Compound & Theory & Remark & Mo-Si bond length in the first product (bond formed by the reaction) [Å] & Mayer bond order of the new Mo-Si bond in the first product & Charge on Mo in the first product from Hirshfeld population analysis [e] \\
\hline
homogeneous gas-phase silylation step MoO₂Br₂ + SiH₄ → MoO₂(SiH₃)Br + HBr & ωB97X-D3(BJ) & a species has a lower, rearranged form & 2.55 & 0.94 & 0.75 \\
the gas-phase silylation MoO2F2 + SiH2Cl2 → MoO2(SiHCl2)F + HF & ωB97X-D3(BJ) & a species has a lower, rearranged form & 2.54 & 0.90 & 0.87 \\